DFT results

gas-phase negative ion formation via e⁻ + BiOCl → BiCl + O⁻ | CCSD(T)//ωB97X-D3(BJ) (remark: not checked against measurements) | thermochemical threshold energy at 0 K: 2.12 eV
dissociation of adsorbed CHCHCHC into adsorbed CCHCHC and H on the Al/Ni-terminated NiAl(110) surface | harmonic transition-state theory on optB88-vdW//rev-vdW-DF2 (remark: the same calculation in rev-vdW-DF2 missed its lab check on barriers) | log10 of the forward rate constant in s⁻¹ (200 °C): 5.5 | log10 of the forward rate constant in s⁻¹ (300 °C): 6.9 | log10 of the forward rate constant in s⁻¹ (400 °C): 7.9 | log10 of the backward rate constant in s⁻¹ (300 °C, per site at unit coverages): 9.0